Computed values

[DFT (r2SCAN)] Ni3B (Pnma), +2.4% uniaxial strain along [010]: distance from boron to the furthest atom in its first coordination sphere = 2.331 angstrom, ⟨ε_⊥⟩ = -0.804 %
[DFT-PBEsol] BC2As (Pmm2), +2% biaxial strain in the (100) plane: distance from boron to the furthest atom in its first coordination sphere = 1.717 angstrom, lattice strain perpendicular to the (100) planes = -0.520 %
[DFT-PBEsol] Cr3B4 (Immm), +3% biaxial strain in the (100) plane: distance from boron to the furthest atom in its first coordination sphere = 1.790 angstrom, lattice strain perpendicular to the (100) planes = -1.915 %
[rev-vdW-DF2] B2NP (Pmm2): distance from boron to the furthest atom in its first coordination sphere = 1.556 angstrom
[rev-vdW-DF2] B6N5P (Cm), +0.8% biaxial strain in the (001) plane: distance from boron to the furthest atom in its first coordination sphere = 1.491 angstrom, lattice strain perpendicular to the (001) planes = -1.426 %
[DFT-PBEsol] MoFe2B4 (molybdenum iron boride) (Immm), uniaxial [010] strain of -1%: distance from boron to the furthest atom in its first coordination sphere = 2.057 angstrom, ⟨ε_⊥⟩ = 0.348 %
[rVV10] Ga2B2N3As (Pmm2), at 3 GPa: distance from boron to the furthest atom in its first coordination sphere = 1.689 angstrom, relative volume variation = -8.202 %
[DFT-PBEsol] ScAlB2N4 (Pm), -2% uniaxial strain along [001]: distance from boron to the furthest atom in its first coordination sphere = 1.734 angstrom, ⟨ε_⊥⟩ = 0.701 %
[DFT-PBEsol] B6N3AsP2 (Cm), +2% biaxial strain in the (001) plane: distance from boron to the furthest atom in its first coordination sphere = 1.931 angstrom, lattice strain perpendicular to the (001) planes = -0.385 %
[DFT (r2SCAN)] AlB2N3 (Cmc21): distance from boron to the furthest atom in its first coordination sphere = 1.642 angstrom
[PBE+D3(BJ)] SbB7N8 (Cm), uniaxial [010] strain of +0.75%: distance from boron to the furthest atom in its first coordination sphere = 1.480 angstrom
[DFT-PBEsol] Sc3YB2N6 (Cm), (100)-plane biaxial strain: -3%: distance from boron to the furthest atom in its first coordination sphere = 1.355 angstrom, lattice strain perpendicular to the (100) planes = 2.091 %
[DFT (r2SCAN)] Al3B5N8 (Cm), uniaxial [100] strain of +2%: distance from boron to the furthest atom in its first coordination sphere = 1.765 angstrom, ⟨ε_⊥⟩ = -0.389 %
[DFT-PBEsol] FeB (iron boride) (Pnma), uniaxial [010] strain of -2.4%: distance from boron to the furthest atom in its first coordination sphere = 1.772 angstrom, ⟨ε_⊥⟩ = 0.958 %
[DFT (LDA)] CoB (cobalt boride) (Pnma), (001)-plane biaxial strain: +0.8%: distance from boron to the furthest atom in its first coordination sphere = 2.125 angstrom, lattice strain perpendicular to the (001) planes = -0.671 %
[DFT-PBE] MnCoB2 (Pmn21), -1.2% uniaxial strain along [001]: distance from boron to the furthest atom in its first coordination sphere = 1.821 angstrom, ⟨ε_⊥⟩ = 0.364 %
[DFT-PBEsol] InGa2BN4 (Cm), at 10 GPa: distance from boron to the furthest atom in its first coordination sphere = 1.759 angstrom, relative volume variation = -4.827 %
[DFT-PBEsol] Ba3B2N4 (P212121), (001)-plane biaxial strain: +2.4%: distance from boron to the furthest atom in its first coordination sphere = 1.357 angstrom, lattice strain perpendicular to the (001) planes = -2.337 %
[DFT-PBEsol] Fe2NiPtB4 (Pm), -3% biaxial strain in the (001) plane: distance from boron to the furthest atom in its first coordination sphere = 2.442 angstrom, lattice strain perpendicular to the (001) planes = 5.004 %
[PBE+D3(BJ)] AlB3N4 (Pmm2), at 0.5 GPa: distance from boron to the furthest atom in its first coordination sphere = 1.578 angstrom, relative volume variation = -1.647 %
[DFT-PBEsol] BC2N (P2221), uniaxial [001] strain of -1%: distance from boron to the furthest atom in its first coordination sphere = 1.579 angstrom, ⟨ε_⊥⟩ = 0.146 %
[PBE+D3(BJ)] GaAl2B3N6 (Amm2), at 4 GPa: distance from boron to the furthest atom in its first coordination sphere = 1.668 angstrom, relative volume variation = -8.928 %
[DFT-PBEsol] Al2B2N3Sb (Amm2), at 8 GPa: distance from boron to the furthest atom in its first coordination sphere = 1.451 angstrom, relative volume variation = -8.954 %
[DFT-PBEsol] FeCoB2 (iron cobalt boride) (Pmn21), (001)-plane biaxial strain: +3%: distance from boron to the furthest atom in its first coordination sphere = 1.837 angstrom, lattice strain perpendicular to the (001) planes = -2.247 %
[DFT-PBEsol] NaLiB2F8 (Amm2), (010)-plane biaxial strain: -0.5%: distance from boron to the furthest atom in its first coordination sphere = 1.416 angstrom
[DFT-PBEsol] CoNiB (cobalt nickel boride) (Fmmm): distance from boron to the furthest atom in its first coordination sphere = 2.111 angstrom
[DFT (r2SCAN)] orthorhombic OsB2, at 8 GPa: distance from boron to the furthest atom in its first coordination sphere = 1.888 angstrom, relative volume variation = -2.322 %
[DFT-PBEsol] CrFeB8 (chromium iron boride) (P2/m), (001)-plane biaxial strain: -2.4%: distance from boron to the furthest atom in its first coordination sphere = 2.190 angstrom, lattice strain perpendicular to the (001) planes = 0.687 %
[DFT-PBE] Fe2NiB3 (Cmcm): distance from boron to the furthest atom in its first coordination sphere = 2.168 angstrom
[DFT-PBEsol] MnPt2CoB2 (Cm), +1.2% biaxial strain in the (001) plane: distance from boron to the furthest atom in its first coordination sphere = 1.936 angstrom, lattice strain perpendicular to the (001) planes = -1.704 %
[DFT-PBEsol] In2BSbAs2 (Imm2), -1.5% biaxial strain in the (001) plane: distance from boron to the furthest atom in its first coordination sphere = 2.066 angstrom, lattice strain perpendicular to the (001) planes = 1.329 %
[DFT-PBE] MoFeB8 (molybdenum iron boride) (C2/m), uniaxial [010] strain of -1.5%: distance from boron to the furthest atom in its first coordination sphere = 2.033 angstrom, ⟨ε_⊥⟩ = 0.262 %